Calculated properties

We ran PBEsol on trigonal RhIrBaO6 [P312] ([0001] axis strained uniaxially by +1%) (remark: without LO-TO splitting) and found that its highest phonon wavenumber at q = 0 (without LO–TO splitting) is 677 cm⁻¹.

When cubic Na3TaS4 (sodium tetrathiotantalate) [P-43m] is calculated with LDA (remark: doubtful), the electron effective mass m* is 2.00 mₑ.

When trigonal Ge4Sn2SeTe5 [P3m1] is calculated with r2SCAN (remark: doubtful), the electron effective mass m* is 0.24 mₑ.

We ran r2SCAN on In2GaAl2P5 [R3m] and found that its lowest Γ-point phonon frequency excluding acoustic modes (imaginary reported as negative) is 46.05 cm⁻¹, its κl,avg (300 K) is 33.03 W/mK, its phonon thermal conductivity κph in the plane normal to c at 300 K is 40.05 W/mK, its lattice thermal conductivity parallel to c (300 K) is 18.99 W/mK and its average lattice thermal conductivity of the isotopically pure crystal at 300 K is 33.40 W/mK.

When CsNa2CuO2 [I4/mmm] is calculated with r2SCAN, the lowest Γ-point phonon frequency excluding acoustic modes (imaginary reported as negative) is 41.54 cm⁻¹, the direction-averaged optical dielectric constant is 3.647, the mean long-wavelength refractive index is 1.910 and the optical birefringence (extraordinary minus ordinary) is -0.016.

We ran PBEsol on CuAgGeS2Te [Cm] (+3% biaxial strain in the (010) plane, other dimensions held) and found that its lowest Γ-point phonon frequency excluding acoustic modes (imaginary reported as negative) is 44.25 cm⁻¹.

When tetragonal RuMnTiHf [P4mm] is calculated with PET-OMat-S (machine-learned potential), the atomic volume is 15.2 Å³ per atom.

We ran PBEsol on cubic IrZrLiGe [F-43m] and found that its static dielectric constant ε0 is 28.2.

We ran HSE06 on zinc-blende aluminum antimonide and found that its theoretical VBM–CBM gap is 1.79 eV. In experiments on it, the band gap is 1.62 eV (cubic, 298 K).

We ran r2SCAN on Cd2CuInS4 [I-42m] and found that its lowest Γ-point phonon frequency excluding acoustic modes (imaginary reported as negative) is 61.50 cm⁻¹, its κl,avg (300 K) is 8.061 W/mK, its phonon thermal conductivity κph in the plane normal to c at 300 K is 8.021 W/mK, its lattice thermal conductivity parallel to c (300 K) is 8.141 W/mK and its average lattice thermal conductivity of the isotopically pure crystal at 300 K is 8.184 W/mK.

When Ga4SiO4 [I-4] is calculated with DD-PBE0+SOC, the theoretical VBM–CBM gap is 2.43 eV.

When monoclinic Pd2B [C2/m] (same cell size and shape as Ni2B) is calculated with r2SCAN, the resistivity ρ at 300 K is 4.1 micro-ohm cm.

When BaSr3O4 [Pm-3m] (+2% biaxial strain in the (001) plane) is calculated with r2SCAN, the theoretical VBM–CBM gap is 2.78 eV.

When orthorhombic SnRh5 [Cmmm] is calculated with HSE12, the theoretical VBM–CBM gap is 0.00 eV.

When cubic TaTlBa2O6 [Fm-3m] is calculated with r2SCAN, the atomic volume is 15.0 Å³ per atom.

We ran LDA on hexagonal RuScGe [P-62m] and found that its density of states N(E) averaged over approximately EF ± 0.2 eV is 0.345 states/eV per atom.